First-principles data

Compound	Symmetry	Case	Method	Remark	Result
CdI2-type HfSe2	-	(0001) in-plane biaxial strain of +1.5%	PBE+D3(BJ)	without LO-TO splitting	highest Γ-point phonon frequency 213 cm-1
HfZn3	P6_3/mmc	-	PET-MAD-S 1.6 (machine-learned potential)	-	cell volume per atom 16 Å³ per atom
Ba2ZrTiO6	Fm-3m	-	HSEsol	-	calculated direct gap E_g,dir 3.709 eV
As2B7N2P3	Imm2	-	PBEsol	-	Debye temperature Θ_D from the average sound velocity 935.9 K
VSnSSe3	P3m1	-	r2SCAN+rVV10	doubtful: it includes the strain energy of another functional's geometry	ΔE_f -0.6 eV/atom
CsN2	I4/mmm	-	r2SCAN	-	average DOS within approximately ±0.2 eV of the Fermi level 0.652 states/eV per atom; mean Fermi velocity ⟨v_F⟩ 3.699 10⁵ m/s
LaSbSeZn	P4/nmm	-	PBE	without LO-TO splitting	highest Γ-point phonon frequency 174 cm-1
Ge2Sc2Te5	P-3m1	-	LDA	-	electron band mass 0.49 m_e
O3PbSn	Amm2	(001) in-plane biaxial strain of -3.6%	LDA	-	longest O–X distance (X = first-shell neighbor) 2.082 Å; relative change in the (001) interplanar spacing 3.146 %
AlCs2H6Na	Fm-3m	-	revTPSS	-	ΔE_f -0.3 eV/atom
ordered GaTe0.5S0.5	Fmmm	in the Al2TeS lattice	r2SCAN	-	calculated energy band gap 0.0 eV
clinopyroxene MgGeO3	C2/c	+3.6% uniaxial strain along [001]	PBE	-	electron band mass 0.35 m_e
CoFe2Ni	Pmmm	(001) in-plane biaxial strain of +2%	LDA	-	cell volume per atom 10 Å³ per atom
GeN4Si2	Pm	+3% (001) biaxial strain, out-of-plane dimension fixed	PBE	-	hole effective mass m_h* harmonically averaged over directions 1.171 m_e; average in-plane stress (σ_xx + σ_yy)/2 (tensile > 0) 13.53 GPa
SrAl2HfO6	R32	at 4 GPa	mBJ	doubtful	hole effective mass m_h* harmonically averaged over directions 1.886 m_e
Al2BiSb	Pm	Pm configuration, 56% heteroatomic pairs	SCAN	-	calculated energy band gap 0.8 eV